Calculated properties

[DD-PBE0 on HSE06 geometries] diamond cubic Si, Cu_Si, charge -2, spin 1/2, about Cs symmetry, nucleus: Si with 4 Si at 2.36 to 2.37 Å, 3.94 Å from the atom with the most spin, mean of 2 alike: net unpaired spin inside the atomic Voronoi polyhedron = 0.027 electrons